DFT results

fluorite-type CoSi₂, substitutional Li impurity at the Co site (Li_Co) / r²SCAN (remark: not checked against measurements) / isotropic elastic dipole (positive for lattice expansion) 4.9 eV
wurtzite-type Zn₀.₆₇Mg₀.₃₃O substituted with lithium on 8.33% of the cation sites and compensating oxygen vacancies on 4.17% of the oxygen sites, stress-free, Zn₂₈Mg₁₆Li₄O₄₆ SQS supercell, one configuration / r²SCAN+rVV10 (remark: not checked against measurements) / lattice parameter a 3.251 Å / lattice parameter c 5.142 Å
β-Si₃N₄ (P6₃/m, no. 176), substitutional Ti impurity at the Si site (Ti_Si), charge -2, spin 1, about Cs symmetry, nucleus: Ti with 5 N at 1.96 to 2.67 Å, part of the defect and with the most spin / PBEsol on HSE06 geometries (remark: transition-metal guests' couplings missed their lab check; the orbital term is left out, and may be large) / titanium-47 axial hyperfine parameter b, defined by A∥ = a + 2b 3.71 MHz
gas-phase reaction Ti(OEt)4 + H2 → TiH(OEt)3 + EtOH / r²SCAN-D4//PBE0-D3(BJ) (remark: not checked against measurements) / reaction enthalpy change, ΔH_rxn (298 K) 150.3 kJ/mol
a-Al₂O₃ (7.2 OH/nm²), reaction [C6H5N]H* + MoCp2H2 → [C6H5N]MoH(C5H5)2* + H2 (MoCp2H2 = bis(cyclopentadienyl)dihydridomolybdenum) at a full inhibitor layer of aniline (bound by aniline + OH* → C6H6N* + H2O; 4.5 per nm²), 1.11 nm² supercell / HSE06-D3(BJ)//r²SCAN+rVV10 (remark: not checked against measurements; from a constrained structure, not a true saddle; one patch of a glass that a learned potential made; the slab has a lower form) / ΔETS (vs. separated reactants) 6.05 eV / Ea from the adsorbed state 6.60 eV
cubic CaF₂ (Fm3̄m, no. 225), CaF2-type, under pure shear stress on (001) along [110] / GGA-PBEsol (remark: past the first instability in r2SCAN) / τ_true(γ = 21%) 5.36 GPa / τ_true(γ = 24.5%) 5.54 GPa / τ_true(γ = 28%) 5.39 GPa
tetragonal Ti₂CN (I4₁/amd, no. 141), Al hopping between interstitial positions, chemically ordered alloy / r²SCAN / QTAIM (Bader) net atomic charge of Al at the saddle point 2.31 e / transition-state aluminum magnetic moment 0.0 Bohr magnetons / V_rel (saddle point) 20.6 Å³ / minimum Al-N distance at the transition state 1.75 Å / minimum Al-C distance at the transition state 1.84 Å / minimum Al-Ti distance at the transition state 2.13 Å
Pt in place of one Nb atom 3.3 Å below the Si-terminated NbSi2(10-12) surface / RPBE on rescaled rev-vdW-DF2 geometries (remark: the same calculation in rev-vdW-DF2 missed its lab check on pure metals) / substitutional formation energy E_form (Pt supplied by solid platinum, Nb removed to solid niobium) 1.06 eV / E_seg (vs. equivalent site 4.1 Å deep, negative when this site is preferred) -0.38 eV
stack of HfO₂ (monoclinic, (010) orientation) between TiN(001) electrodes with its oxygen content raised by 3.7 atoms/nm², N atom (bonded to 5 Ti at 1.98 to 2.35 Å; 2.5 Å from the defect's centre; in the electrode's outer plane) at interstitial N (1.7 Å into the monoclinic HfO2(010) from the electrode's outer plane) in a stack / r²SCAN ΔSCF (remark: atoms' shifts narrowly missed their lab check; one small model of the interface; includes a wider rearrangement of the stack) / N 1s binding energy shift with respect to the same atom without the defect -0.31 eV
slab of GaN(0001) passivated with OH on ¾ of its uppermost Ga atoms and H₂O on the remaining ¼, at an added HF coverage of 5.7 per nm², removal of one surface atom as GaF3(g), 1.05 nm² surface cell / HSE06//r²SCAN+rVV10 (remark: not checked against measurements; a rebuilt layer, which a real surface needn't reach; an upper bound; the polar slab has an unscreened field; the starting surface has a lower form) / ΔE_rem (minimum over sites found, any ligands supplied by the surface) 3.05 eV
bare W(110) slab, reaction HfCp(NMe2)3 → C11H22HfN3* + H* (by C-H scission; HfCp(NMe2)3 = (cyclopentadienyl)tris(dimethylamido)hafnium) at a full inhibitor layer of C6H6 (bound by C6H6 → C6H5* + ½ H2; 2.7 per nm²), less one molecule per cell,, surface cell area 1.48 nm², p = 10 Pa / transition-state theory on rev-vdW-DF2//r²SCAN+rVV10 (remark: not checked against measurements; assumes that the H is carried off; with estimated vibrations) / log10 of the site-normalized net reaction rate in s⁻¹ at 150 °C, with competing channels neglected -2.0 / log10 of the site-normalized net reaction rate in s⁻¹ at 250 °C, with competing channels neglected -1.2 / log10 of the site-normalized net reaction rate in s⁻¹ at 350 °C, with competing channels neglected -2.1
amorphous In-Ga-Zn oxide (In:Ga:Zn = 4:1:1), 102 O atoms, defect-free, quenched sample 2 / HSE06 on r²SCAN geometries (remark: such values missed their lab check; a learned potential made the glass) / average magnitude of the ¹⁷O quadrupole coupling constant C_Q over all O atoms 3.55 MHz / magnitude of the ¹⁷O quadrupole coupling constant C_Q averaged over the 42 atoms with 3 metal nearest neighbors 4.99 MHz / magnitude of the ¹⁷O quadrupole coupling constant C_Q averaged over the 60 atoms with 4 metal nearest neighbors 2.55 MHz
cubic Y₂O₃, substitutional Mg impurity at the Y site (Mg_Y), 24d site, 6-fold O coordination, mean distance 2.28 Å / HSE06 (remark: the host's gap may be too narrow; not checked against measurements) / transition level ε(2+/+) measured from the VBM 0.68 eV / transition level ε(2+/+) measured down from the CBM 4.97 eV / transition level ε(+/-) measured from the VBM 1.19 eV / transition level ε(+/-) measured down from the CBM 4.46 eV
bare Pt(111) slab, reaction Mo(PhEt)2 → C16H19Mo* + H* (by C-H scission; Mo(PhEt)2 = bis(ethylbenzene)molybdenum), 1.07 nm² supercell / r²SCAN+rVV10 (remark: not checked against measurements; a structure isn't fully relaxed; its electronic state is in doubt) / reaction energy with the products still adsorbed and the surface annealed, referenced to the separated reactants -3.74 eV
zinc-blende BP (F4̄3m, no. 216), substitutional Y impurity at the B site (Y_B), charge state 0, optimized geometry with off-center Y, 1E20 defects/cc / HSE06 (partly with r²SCAN force constants) + T-matrix and Boltzmann transport (remark: the same calculation in r2SCAN missed its lab check; from a small supercell, whose images affect the defect strongly) / average mass-only phonon-defect scattering rate at 1.5 THz 0.24 ns⁻¹ / average mass-only phonon-defect scattering rate at 2 THz 0.89 ns⁻¹ / average mass-only phonon-defect scattering rate at 3 THz 7.1 ns⁻¹ / average mass-only phonon-defect scattering rate at 4 THz 55 ns⁻¹ / average mass-only phonon-defect scattering rate at 6 THz 210 ns⁻¹ / average mass-only phonon-defect scattering rate at 8 THz 82 ns⁻¹
near-interfacial V_O defect with one H atom added, a-Al₂O₃ on a-InGaZn₄O₇, 0.1 Å from interface 1 on the amorphous Al₂O₃ side / HSE06 (remark: one site in one model; a nearby site is lower; a lower state of another sort isn't counted; a lower structure may be missing; the passivant doesn't stay bonded at the defect; includes a wider rearrangement of the stack; not checked against measurements) / hydrogen binding energy (positive when bound, relative to the free atom) for EF at the top of the valence band of amorphous InGaZn₄O₇ 4.41 eV / energy gain on capture of a free H atom (positive if bound), Fermi level at the centre of the a-InGaZn₄O₇ gap 3.18 eV